DFT results

With LAK on r2SCAN geometries, we obtain for a Zn atom (bonded to 4 O; 3.87 Å from the defect) at an O vacancy (charge +2; the missing O was bonded to 1 In, 1 Ga and 2 Zn; nearest metals Zn at 2.1 Å, In at 2.2 Å, Zn at 2.3 Å, Ga at 2.6 Å and Ga at 3.6 Å) in a-InGaZnO₄ (cooling rate 3 K/ps) (remark: such values missed their lab check; a learned potential made the glass; includes a lasting rearrangement of the glass) an electric quadrupole interaction constant C_Q(⁶⁷Zn) of -20.4 MHz.